{"formula": "TiSiO4", "sg": "I41md", "case": "V substituting for Ti, 16.7% V", "xc": "DFT-PBE", "net spin moment of the cell [μB]": 0.999, "largest spin moment on one atom [μB]": 0.977}
{"formula": "Mg₃Zn₅O₈", "sg": "Amm2, orthorhombic", "case": "Ni atom occupying a Zn lattice site (site 1 of 3), 10% Ni", "xc": "DFT (LDA)", "net spin moment of the cell [μB]": 2.066, "largest spin moment on one atom [μB]": 1.482}
{"formula": "FeNiB", "sg": "Ima2", "case": "(010) surface, 10.0 Å film", "xc": "DFT (LDA)", "work function [eV]": 3.88}
{"formula": "indium metal (In)", "case": "slab cut parallel to the (110) plane, about 15 Å thick", "xc": "DFT (r2SCAN)", "work function [eV]": 4.00}
{"formula": "WZ indium(III) phosphide", "case": "Pb atom occupying an In lattice site, 1 in 18", "xc": "PBE+D3(BJ)", "remark": "doubtful: it includes the strain energy of another functional's geometry", "substitution energy [eV]": 1.38}
{"formula": "Mg₃H₂Cl₄", "sg": "I4/mmm, tetragonal", "xc": "DFT-PBEsol", "static permittivity": 8.8}
{"formula": "TiSi", "case": "(001) film, about 10 Å thick, with Al for the outermost Si", "xc": "DFT (LDA)", "mean distance to the nearest neighbour [Å]": 2.462, "height between the outermost atoms [Å]": 9.554, "distance from a replaced site to the nearest atom of the rest of the film [Å]": 2.480}
{"formula": "In2Ga3P2As3", "sg": "Cm", "case": "neutral Ga vacancy (next to 2 As and 2 P), 30-atom cell", "xc": "PBE+D3", "remark": "doubtful", "net spin moment of the cell [μB]": 0.000, "largest spin moment on one atom [μB]": 0.000}